Calculations on the Va_N–In_Ga pair in gallium nitride (charge +2, spin 1/2, about Cs symmetry, nucleus: Ga with 3 N at 1.88 Å, 3.38 Å from the atom with the most spin) with r2SCAN on HSE06 geometries (remark: the isotropic part lacks core polarization; in a test radical the isotropic part was over 25% off the all-electron value) yield a Fermi contact term for ⁶⁹Ga of -42.7 MHz and a b(⁶⁹Ga) (axial hf term, A∥ = a + 2b) of 12.1 MHz.

Calculations on the Ca_Ga defect in monoclinic gallium oxide (charge 0, spin 1/2, on the Ga site with 6 O at a mean 2.00 Å, about C1 symmetry, nucleus: Ga with 6 O at 1.94 to 2.07 Å, 2.07 Å from the atom with the most spin) with HSE (remark: the isotropic part lacks core polarization) yield a Fermi contact term for ⁶⁹Ga of -44.1 MHz and a b(⁶⁹Ga) (axial hf term, A∥ = a + 2b) of -0.50 MHz.

With DD-PBE0 on HSE06 geometries, we obtain for the Co_Ga defect in gallium arsenide (charge -1, spin 3/2, about Td symmetry, nucleus: Ga with 4 As at 2.45 to 2.46 Å, 6.92 Å from the atom with the most spin, mean of 12 alike) (remark: the isotropic part lacks core polarization) a Fermi contact term for ⁶⁹Ga of 1.46 MHz and a b(⁶⁹Ga) (axial hf term, A∥ = a + 2b) of 0.09 MHz.

Calculations on the Os_Ga defect in IGZO [P2/m] (Ga and Zn ordered in rows, charge 0, spin 3/2, about Cs symmetry, nucleus: Ga with 5 O at 1.84 to 2.24 Å, 3.44 Å from the atom with the most spin, mean of 2 alike) with PBEsol on HSE06 geometries (remark: the isotropic part lacks core polarization) yield a Fermi contact term for ⁶⁹Ga of 65.9 MHz and a b(⁶⁹Ga) (axial hf term, A∥ = a + 2b) of 2.44 MHz.

Calculations on N on P's site next to interstitial H in zinc-blende GaP [F-43m] (charge 0, spin 1/2, about C3v symmetry, nucleus: Ga with 4 P at 2.35 to 2.36 Å, 3.7 Å from the atom with the most spin, mean of 3 alike) with r2SCAN on HSE06 geometries (remark: the isotropic part lacks core polarization; in a test radical the isotropic part was over 25% off the all-electron value) yield a Fermi contact term for ⁶⁹Ga of 114 MHz and a b(⁶⁹Ga) (axial hf term, A∥ = a + 2b) of 5.40 MHz.